First-principles data

| Compound | Symmetry | Case | Theory | Remark | Principal ¹⁸³W hyperfine coupling constant (smallest in magnitude) [MHz] | Tungsten-183 principal hyperfine parameter (middle by magnitude) [MHz] | Tungsten-183 hyperfine interaction tensor eigenvalue of greatest magnitude [MHz] |
|---|---|---|---|---|---|---|---|
| monoclinic HfO₂ | P2₁/c | V_{O}–W_{Hf} pair, charge +1, spin 1/2, on the O site with 4 Hf at a mean 2.20 Å, about C1 symmetry, nucleus: W with 6 O at 1.94 to 2.21 Å, part of the defect and with the most spin | DFT-HSE06 | transition-metal guests' couplings missed their lab check; much of the isotropic part may be the PAW potential's error; the PAW potential made test molecules' isotropic parts too large; the orbital term is left out, and may be large; the isotropic part lacks core polarization; in a test radical the isotropic part was over 25% off the all-electron value | -97.0 | -129 | -208 |